{"compound": "Mo3IrPtAl3", "space_group": "R3", "system": "neutral Ir-on-Pt antisite, 32-atom cell", "method": "r2SCAN meta-GGA", "electronic DOS in a window of about ±0.4 eV centered on the Fermi energy [states/eV per atom]": 0.759}
{"compound": "(11-20) Al5P2Sb3 surface", "space_group": "R3m", "system": "t_film = 6.2 Å", "method": "DFT (PBEsol)", "EA [eV]": 5.1}
{"compound": "W2MoSe2Te4", "space_group": "P3m1", "system": "neutral W vacancy (next to 6 Te), 36-atom cell, from the pure elements", "method": "HSE06 hybrid DFT", "remark": "doubtful: it includes the strain energy of another functional's geometry", "formation energy E_f [eV]": 2.9}
{"compound": "AlPd11Sn4", "space_group": "P4/mmm", "system": "middle pair", "method": "r2SCAN meta-GGA", "remark": "doubtful", "defect pairing energy (negative when pairing is favourable) [eV]": 1.032}
{"compound": "(11-20) Li2MgN2Zn surface", "space_group": "R3m", "system": "t_film = 3.5 Å", "method": "HSE06 hybrid DFT", "theoretical energy gap [eV]": 1.7}
{"compound": "CaFMgO4V", "space_group": "C2/c", "system": "Ag_Ca, 1/4 substitution", "method": "GW (G₀W₀@r2SCAN)", "theoretical largest E_g near the Fermi energy [eV]": 3.105, "theoretical E_gap (HOMO-LUMO) [eV]": 2.620}
{"compound": "Cu2GaIn3Te8", "space_group": "F222", "method": "MACE-MPA-0 (machine-learned potential)", "remark": "doubtful: it relaxed to a cell whose proportions differ from the given one's by over 8%", "Voigt–Reuss–Hill shear modulus [GPa]": 11.59, "polycrystalline Young's modulus (Hill) [GPa]": 30.26, "maximum phonon frequency at Γ (simulation cell) [cm⁻¹]": 185.0, "CuGa2Te4–CuIn2Te4 mixing energy (P-42m endmembers as reference) [meV atom⁻¹]": 2.855, "Poisson's ratio ν_H in the Hill approximation": 0.305, "polycrystalline longitudinal elastic wave velocity v_l [km s⁻¹]": 2.712}
{"compound": "MnPd6Sb", "space_group": "P4/mmm", "method": "PBEsol+DMFT", "theoretical energy gap [eV]": 0.0}